DFT results

DD-PBE0 predicts that an interstitial N2 molecule in amorphous InGaZnO4 of low density (5.53 g/cm³) (at a site beside a void where it rests at charge 0 as an N2 molecule, with N bonded to no metal, and N bonded to no metal, Fermi level at the conduction band minimum, against N2 gas) (remark: a learned potential made the glass; not checked against measurements; without dispersion; one site in one model) has a formation energy at charge 0 of 0.76 eV.